{"compound": "one P atom replacing one Al atom 1.1 Å under the Al-terminated (110) face of Al3Ti", "method": "r²SCAN+rVV10 on rescaled rev-vdW-DF2 geometries", "remark": "the same calculation in rev-vdW-DF2 missed its lab check on pure metals", "substitution energy (P taken from gaseous PH3 minus 3/2 H2, Al returned to solid Al) [eV]": -0.61, "segregation energy (from the like site 4.0 Å deep, negative if this site is favored) [eV]": 0.23}
{"compound": "Cl in place of one Si atom in the top plane of the Mo/Si-terminated tetragonal MoSi2(110) surface", "system": "Cl relaxes off the site", "method": "rev-vdW-DF2", "remark": "this method missed its lab check on pure metals", "substitution energy (Cl taken from gaseous HCl minus ½ H2, Si returned to solid Si) [eV]": -0.30, "segregation energy (from the like site 4.5 Å deep, negative if this site is favored) [eV]": -4.00}
{"compound": "Br_Si in PtSi(011) (Si-terminated, top-plane site)", "system": "axes b < a < c, Br relaxes off the site", "method": "r²SCAN+rVV10 on rescaled rev-vdW-DF2 geometries", "remark": "the same calculation in rev-vdW-DF2 missed its lab check on pure metals; metastable, as the impurity lies lower away from the site", "substitution energy (Br taken from gaseous HBr minus ½ H2, Si returned to solid Si) [eV]": -0.56, "segregation energy (from the like site 5.1 Å deep, negative if this site is favored) [eV]": -4.02}
{"compound": "Ta-doped Cu(111) (one substitutional dopant, site 4.1 Å below the surface)", "method": "RPBE on rescaled rev-vdW-DF2 geometries", "remark": "the same calculation in rev-vdW-DF2 missed its lab check on pure metals", "substitution energy (Ta taken from solid Ta, Cu returned to solid Cu) [eV]": 1.16}
{"compound": "Br-doped stepped Ir(211) (one dopant atom on the Ir site 4.6 Å below the surface)", "method": "r²SCAN+rVV10 on rescaled rev-vdW-DF2 geometries", "remark": "the same calculation in rev-vdW-DF2 missed its lab check on pure metals", "substitution energy (Br taken from gaseous HBr minus ½ H2, Ir returned to solid Ir) [eV]": 5.27}
{"compound": "Ru in place of one Si atom 2.7 Å below the Si-terminated IrSi(011) surface", "system": "axes b < a < c", "method": "BEEF-vdW on rescaled rev-vdW-DF2 geometries", "remark": "the same calculation in rev-vdW-DF2 missed its lab check on pure metals; a whole plane shifted sideways, so it may depend on the slab's size", "substitution energy (Ru taken from solid Ru, Si returned to solid Si) [eV]": 3.42}
{"compound": "Hf in place of one Al atom 4.0 Å below the Al-terminated Al3Ta(110) surface", "method": "BEEF-vdW on rescaled rev-vdW-DF2 geometries", "remark": "the same calculation in rev-vdW-DF2 missed its lab check on pure metals", "substitution energy (Hf taken from solid Hf, Al returned to solid Al) [eV]": 0.71}
{"compound": "single P-for-Pd substitution in the uppermost atomic plane of Pd(111)", "method": "BEEF-vdW on rescaled rev-vdW-DF2 geometries", "remark": "the same calculation in rev-vdW-DF2 missed its lab check on pure metals", "substitution energy (P taken from gaseous PH3 minus 3/2 H2, Pd returned to solid Pd) [eV]": -1.74, "segregation energy (from the like site 4.5 Å deep, negative if this site is favored) [eV]": -0.66}
{"compound": "one As atom replacing one Si atom 1.9 Å under the Si-terminated (10-12) face of TaSi2", "method": "r²SCAN+rVV10 on rescaled rev-vdW-DF2 geometries", "remark": "the same calculation in rev-vdW-DF2 missed its lab check on pure metals", "substitution energy (As taken from gaseous AsH3 minus 3/2 H2, Si returned to solid Si) [eV]": -0.30, "segregation energy (from the like site 4.2 Å deep, negative if this site is favored) [eV]": -0.13}
{"compound": "F-doped Mo(100) (one substitutional dopant, site 3.0 Å below the surface)", "system": "F relaxes off the site", "method": "RPBE on rescaled rev-vdW-DF2 geometries", "remark": "the same calculation in rev-vdW-DF2 missed its lab check on pure metals", "substitution energy (F taken from gaseous HF minus ½ H2, Mo returned to solid Mo) [eV]": 3.77, "segregation energy (from the like site 4.6 Å deep, negative if this site is favored) [eV]": -0.65}
{"compound": "I_Si defect in the terminating Si plane of the C54 TiSi2(111) surface", "system": "axes a < b < c, I relaxes off the site", "method": "rev-vdW-DF2", "remark": "this method missed its lab check on pure metals; the clean surface is partly reconstructed", "substitution energy (I taken from gaseous HI minus ½ H2, Si returned to solid Si) [eV]": -1.64, "segregation energy (from the like site 4.4 Å deep, negative if this site is favored) [eV]": -4.04}
{"compound": "Ir in place of one Si atom 4.9 Å below the Ni/Si-terminated NiSi(111) surface", "system": "axes b < a < c", "method": "rev-vdW-DF2", "remark": "this method missed its lab check on pure metals", "substitution energy (Ir taken from solid Ir, Si returned to solid Si) [eV]": 2.10}
{"compound": "Br-doped stepped Ru(10-15) (one dopant atom on the Ru site 3.9 Å below the surface)", "method": "r²SCAN+rVV10 on rescaled rev-vdW-DF2 geometries", "remark": "the same calculation in rev-vdW-DF2 missed its lab check on pure metals", "substitution energy (Br taken from gaseous HBr minus ½ H2, Ru returned to solid Ru) [eV]": 4.48}
{"compound": "substitutional zirconium on an tantalum site in a-TaN", "system": "mean over sites", "method": "r2SCAN", "remark": "not checked against measurements; a learned potential made the glass", "substitution energy (against bulk Zr and bulk Ta) [eV]": -1.02}
{"compound": "C-doped Rh(110) (one substitutional dopant, site 5.2 Å below the surface)", "system": "C relaxes off the site", "method": "RPBE on rescaled rev-vdW-DF2 geometries", "remark": "the same calculation in rev-vdW-DF2 missed its lab check on pure metals", "substitution energy (C taken from gaseous CH4 minus 2 H2, Rh returned to solid Rh) [eV]": 3.42}
{"compound": "Ga_Mo defect 4.1 Å beneath the Si-terminated (110) surface of Mo3Si", "method": "r²SCAN+rVV10 on rescaled rev-vdW-DF2 geometries", "remark": "the same calculation in rev-vdW-DF2 missed its lab check on pure metals", "substitution energy (Ga taken from gaseous GaH3 minus 3/2 H2, Mo returned to solid Mo) [eV]": -0.03}
{"compound": "one Mg atom replacing one Si atom 0.4 Å under the Si-terminated (10-12) face of NbSi2", "method": "RPBE on rescaled rev-vdW-DF2 geometries", "remark": "the same calculation in rev-vdW-DF2 missed its lab check on pure metals", "substitution energy (Mg taken from solid Mg, Si returned to solid Si) [eV]": 0.62, "segregation energy (from the like site 4.1 Å deep, negative if this site is favored) [eV]": -1.00}
{"compound": "B_Co in FM Co(0001) (site depth 1.9 Å)", "method": "r²SCAN+rVV10 on rescaled rev-vdW-DF2 geometries", "remark": "the same calculation in rev-vdW-DF2 missed its lab check on pure metals", "substitution energy (B taken from gaseous BH3 minus 3/2 H2, Co returned to ferromagnetic solid Co) [eV]": 0.09, "segregation energy (from the like site 4.0 Å deep, negative if this site is favored) [eV]": 0.13}
{"compound": "substitutional P at the Ir site 2.3 Å below the Al/Ir-terminated IrAl(110) surface", "system": "P relaxes off the site", "method": "r²SCAN+rVV10 on rescaled rev-vdW-DF2 geometries", "remark": "the same calculation in rev-vdW-DF2 missed its lab check on pure metals", "substitution energy (P taken from gaseous PH3 minus 3/2 H2, Ir returned to solid Ir) [eV]": 2.45, "segregation energy (from the like site 4.4 Å deep, negative if this site is favored) [eV]": -1.10}
{"compound": "indium substituting for a single silicon atom 0.6 Å beneath the nickel-terminated (100) surface of delta-Ni2Si", "system": "axes b < a < c, In relaxes off the site", "method": "rev-vdW-DF2", "remark": "this method missed its lab check on pure metals; the clean slab may be magnetic; run without spin, though it may be magnetic", "substitution energy (In taken from gaseous InH3 minus 3/2 H2, Si returned to solid Si) [eV]": -1.18}
{"compound": "substitutional P on one Al site 2.3 Å below the Al-terminated θ-CuAl2(001) surface", "method": "BEEF-vdW on rescaled rev-vdW-DF2 geometries", "remark": "the same calculation in rev-vdW-DF2 missed its lab check on pure metals", "substitution energy (P taken from gaseous PH3 minus 3/2 H2, Al returned to solid Al) [eV]": 0.52, "segregation energy (from the like site 4.7 Å deep, negative if this site is favored) [eV]": 0.01}
{"compound": "substitutional Cu at the Si site 3.8 Å below the Co/Si-terminated CoSi2(110) surface", "method": "BEEF-vdW on rescaled rev-vdW-DF2 geometries", "remark": "the same calculation in rev-vdW-DF2 missed its lab check on pure metals", "substitution energy (Cu taken from solid Cu, Si returned to solid Si) [eV]": 1.37}
{"compound": "Cu_W defect 1.2 Å beneath the Si-terminated surface of tetragonal WSi2(112)", "method": "BEEF-vdW on rescaled rev-vdW-DF2 geometries", "remark": "the same calculation in rev-vdW-DF2 missed its lab check on pure metals", "substitution energy (Cu taken from solid Cu, W returned to solid W) [eV]": 1.94, "segregation energy (from the like site 5.1 Å deep, negative if this site is favored) [eV]": -0.49}
{"compound": "substitutional Ta at the Sc site 0.2 Å below the Al/Sc-terminated Al3Sc(111) surface", "method": "r²SCAN+rVV10 on rescaled rev-vdW-DF2 geometries", "remark": "the same calculation in rev-vdW-DF2 missed its lab check on pure metals", "substitution energy (Ta taken from solid Ta, Sc returned to solid Sc) [eV]": 0.50, "segregation energy (from the like site 4.9 Å deep, negative if this site is favored) [eV]": -0.37}